{"compound": "alpha-quartz SiO2", "space_group": "P3221, trigonal", "system": "complex of Si-site Hf and Si-site B (Hf_Si–B_Si), defect charge of -1", "method": "r²SCAN", "Bader atomic charge at a single O site (distance to defect centre: 4.2 Å) [e]": -1.62, "Bader atomic charge at a single Si site (distance to defect centre: 4.7 Å) [e]": 3.22}
{"compound": "hydroxylated monoclinic HfO2(-111), with 2.3 terminal OH and 2.3 bridging OH per nm²", "system": "surface O atom (bonded to H and Hf, and to Zr of the adsorbate; 0.1 Å above the adsorbate-free surface's top heavy atom) beside the adsorbed product of the step O-H* + ZrCl4 → O-ZrCl3* + HCl, coverage 0.76 per nm²", "method": "r2SCAN on r2SCAN+rVV10 geometries", "remark": "the product may have lower forms", "Bader effective charge of oxygen in the ground state [e]": -1.34, "Bader charge of O with the core hole (hole charge included) [e]": -0.84}